Simulation summary

Within HSE06 on r2SCAN geometries, an In atom (bonded to 6 O; 2.70 Å from the defect) at interstitial H (charge -1; as a hydroxyl; nearest metals Zn at 2.6 Å, Zn at 2.7 Å, In at 2.7 Å, In at 2.9 Å and Zn at 3.4 Å) in amorphous InGaZnO4 (remark: such values missed their lab check, which had only other elements; a learned potential made the glass; it may ionize in a larger cell; metals trap two of the electrons, and in HSE06 such forms are almost never as stable as charge +1) is found to have an indium-115 quadrupolar coupling C_Q of -279 MHz. Within LAK on r2SCAN geometries, an In atom (bonded to 6 O at 2.06 to 2.36 Å) in amorphous In-Ga oxide (In:Ga = 1:1) (defect-free, quenched sample 1) (remark: such values missed their lab check, which had only other elements; a learned potential made the glass) is found to have an indium-115 quadrupolar coupling C_Q of -233 MHz. Within r²SCAN, an In atom (bonded to 5 O at 2.01 to 2.26 Å) in amorphous In2O3 (defect-free, quenched sample 3) (remark: such values missed their lab check, which had only other elements; a learned potential made the glass) is found to have an indium-115 quadrupolar coupling C_Q of -242 MHz and an asymmetry η_Q of the quadrupole coupling tensor of 0.50. An In atom (bonded to 5 O; 2.95 Å from the defect) at interstitial H (charge -1; as H on metal; nearest metals Ga at 1.6 Å, Zn at 1.9 Å, Zn at 2.3 Å, In at 3.0 Å and Zn at 3.2 Å) in amorphous In-Ga-Zn oxide (In:Ga:Zn = 1:1:2) was studied in r²SCAN (remark: such values missed their lab check, which had only other elements; a learned potential made the glass; usually not the lowest form at this charge; includes a lasting rearrangement of the glass), where its indium-115 quadrupolar coupling C_Q equals -128 MHz and its asymmetry η_Q of the quadrupole coupling tensor equals 0.77. Within LAK on r2SCAN geometries, an In atom (bonded to 6 O; 3.63 Å from the defect) at an O vacancy (charge +2; the missing O was bonded to 2 In and 1 Ga; nearest metals In at 2.5 Å, In at 2.6 Å, Ga at 2.9 Å, Ga at 3.1 Å and In at 3.5 Å) in amorphous In-Ga oxide (In:Ga = 3:1) (remark: such values missed their lab check, which had only other elements; a learned potential made the glass) is found to have an indium-115 quadrupolar coupling C_Q of 199 MHz. An In atom (bonded to 5 O at 2.08 to 2.28 Å) in amorphous In-Ga-Zn oxide (In:Ga:Zn = 2:2:1) (defect-free, quenched sample 2) was studied in LAK on r2SCAN geometries (remark: such values missed their lab check, which had only other elements; a learned potential made the glass), where its indium-115 quadrupolar coupling C_Q equals -187 MHz. Within LAK on r2SCAN geometries, an In atom (bonded to 6 O; 3.69 Å from the defect) at interstitial H (charge -1; as H on metal; nearest metals Ga at 1.6 Å, In at 2.1 Å, Ga at 2.9 Å, Ga at 3.3 Å and Ga at 3.7 Å) in In-Ga-Zn oxide (amorphous, 2:1:1 metal atomic ratio) (remark: such values missed their lab check, which had only other elements; a learned potential made the glass; usually not the lowest form at this charge; includes a lasting rearrangement of the glass; the sign means little, as η is near 1) is found to have an indium-115 quadrupolar coupling C_Q of 72 MHz. Within LAK on r2SCAN geometries, an In atom (with a share of the trapped electrons; neighbours O at 2.14, 2.16, 2.20 and 2.42 Å; nearest metal In at 2.80 Å; 2.84 Å from the defect) at interstitial H (charge -1; as a hydroxyl; nearest metals In at 2.5 Å, In at 2.8 Å, In at 2.8 Å, In at 3.1 Å and In at 3.4 Å) in a-InZnO (In:Zn = 2:1) (remark: such values missed their lab check, which had only other elements; a learned potential made the glass; metals trap two of the electrons, and in HSE06 such forms are almost never as stable as charge +1; includes a lasting rearrangement of the glass) is found to have an indium-115 quadrupolar coupling C_Q of -332 MHz and an asymmetry η_Q of the quadrupole coupling tensor of 0.08. An In atom (bonded to 5 O; 3.98 Å from the defect) (the lower in coupling of 2 such) at an O vacancy holding two H (charge 0; as two H on metals; the missing O was bonded to 3 In; nearest metals In at 2.0 Å, In at 2.4 Å, In at 2.5 Å, In at 2.6 Å and In at 3.1 Å) in In-Ga-Zn oxide (amorphous, 5:1:6 metal atomic ratio) was studied in r²SCAN (remark: such values missed their lab check, which had only other elements; a learned potential made the glass; includes a lasting rearrangement of the glass), where its indium-115 quadrupolar coupling C_Q equals -172 MHz and its asymmetry η_Q of the quadrupole coupling tensor equals 0.44. Within HSE06 on r2SCAN geometries, an In atom (bonded to 6 O at 2.11 to 2.37 Å) in In-Ga-Zn oxide (amorphous, 5:1:3 metal atomic ratio) (pristine, quenched model 1) (remark: such values missed their lab check, which had only other elements; a learned potential made the glass) is found to have an indium-115 quadrupolar coupling C_Q of 228 MHz. An In atom (bonded to 6 O; 3.64 Å from the defect) at an O vacancy (charge 0; the missing O was bonded to 3 In; nearest metals In at 1.7 Å, In at 2.1 Å, In at 2.1 Å, In at 3.1 Å and In at 3.6 Å) in In-Ga-Zn oxide (amorphous, 10:1:1 metal atomic ratio) was studied in r²SCAN (remark: such values missed their lab check, which had only other elements; a learned potential made the glass), where its indium-115 quadrupolar coupling C_Q equals -124 MHz and its asymmetry η_Q of the quadrupole coupling tensor equals 0.55. An In atom (bonded to 5 O and 1 H; to 5 O without the defect; 1.96 Å from the defect) at interstitial H (charge -1; as H on metal; nearest metals In at 2.0 Å, In at 2.0 Å, Zn at 2.8 Å, In at 2.9 Å and In at 3.8 Å) in amorphous In-Zn oxide (In:Zn = 1:1) was studied in LAK on r2SCAN geometries (remark: such values missed their lab check, which had only other elements; a learned potential made the glass; usually not the lowest form at this charge), where its indium-115 quadrupolar coupling C_Q equals 235 MHz. An In atom (bonded to 6 O at 2.15 to 2.25 Å) in In-Ga-Zn oxide (amorphous, 4:2:3 metal atomic ratio) (pristine, quenched model 3) was studied in LAK on r2SCAN geometries (remark: such values missed their lab check, which had only other elements; a learned potential made the glass; the sign means little, as η is near 1), where its indium-115 quadrupolar coupling C_Q equals -83 MHz. An In atom (bonded to 5 O; to 6 O without the defect; 2.79 Å from the defect) at interstitial H (charge -1; as a hydroxyl; nearest metals Ga at 2.3 Å, In at 2.5 Å, Ga at 2.6 Å, In at 2.8 Å and Ga at 2.9 Å) in In-Ga-Zn oxide (amorphous, 1:2:1 metal atomic ratio) was studied in r²SCAN (remark: such values missed their lab check, which had only other elements; a learned potential made the glass; it may ionize in a larger cell; metals trap two of the electrons, and in HSE06 such forms are almost never as stable as charge +1; includes a lasting rearrangement of the glass), where its indium-115 quadrupolar coupling C_Q equals 217 MHz and its asymmetry η_Q of the quadrupole coupling tensor equals 0.81. An In atom (bonded to 5 O; 3.85 Å from the defect) at interstitial H (charge -1; as H on metal; nearest metals In at 1.8 Å, In at 2.1 Å, Zn at 2.6 Å, Ga at 3.1 Å and In at 3.2 Å) in In-Ga-Zn oxide (amorphous, 3:1:2 metal atomic ratio) was studied in LAK on r2SCAN geometries (remark: such values missed their lab check, which had only other elements; a learned potential made the glass; usually not the lowest form at this charge), where its indium-115 quadrupolar coupling C_Q equals -336 MHz. An In atom (bonded to 6 O at 2.15 to 2.31 Å) in amorphous In-Ga-Zn oxide (In:Ga:Zn = 2:1:3) (defect-free, quenched sample 1) was studied in LAK on r2SCAN geometries (remark: such values missed their lab check, which had only other elements; a learned potential made the glass; the sign means little, as η is near 1), where its indium-115 quadrupolar coupling C_Q equals -102 MHz.